Computed values

We ran r2SCAN on Zn9Pd2La3 (space group Immm) and found that its plasma frequency is 3.45 eV, its rms Fermi velocity is 4.46 ×10⁵ m/s, its resistivity times mean free path is 20.0 ×10⁻¹⁶ Ω m², its lowest plasma frequency is 2.69 eV, its highest plasma frequency is 4.18 eV and its resistivity times mean free path along best axis is 14.3 ×10⁻¹⁶ Ω m².
We ran r2SCAN on PtMg2Y (space group Cmcm) and found that its states at the Fermi level is 0.52 per eV per atom.